First-principles data

Formula; Space group; Method; Remark; Result
rhombohedral ordered Cu₃P₁.₅As₀.₅; #166; PBE+D3(BJ); -; average DOS within approximately ±0.2 eV of the Fermi level 0.597 states/eV per atom
orthorhombic HfSnO₄ (hafnium tin oxide); #65; r2SCAN; doubtful: it includes the strain energy of another functional's geometry; energy per atom referenced to the R3̄m structure -163.1 meV atom⁻¹